Simulation summary

When Al3N2Sb in P3m1 is calculated with PET-MAD-S 1.6 (machine-learned potential), the volume is 15.5 Å³ per atom.
We ran GW (G0W0@PBE) on gallium(III) arsenide and found that its calculated smallest direct gap is 0.990 eV. In the lab, GaAs (F-43m) shows a band gap of 1.42 eV (zincblende, 298 K).